clean monoclinic ZrO2(-111) surface, surface Zr atom (bonded to 6 O and H; 1.3 Å below the adsorbate-free surface's top heavy atom) beside intact adsorbed trisilylamine, surface concentration Γ = 0.75 nm⁻²; PBEsol ΔSCF on r2SCAN+rVV10 geometries (remark: its lab check passed, but had no case like this; at best metastable, as a reacted form is lower; less sure for a transition metal in a compound); binding energy offset of the zirconium 3d5/2 photoemission peak from the substrate's own peak -0.08 eV